Calculated properties

| compound | space group | functional | remark | mixing enthalpy with respect to R3m Bi₂Sb₂Se₃Te₃ and R3m Bi₂Sb₂Se₃S₃ [meV atom⁻¹] |
|---|---|---|---|---|
| monoclinic Bi₄Sb₄Se₆Te₅S | Pm | PBE+D3 | doubtful: it includes the strain energy of another functional's geometry | -3.180 |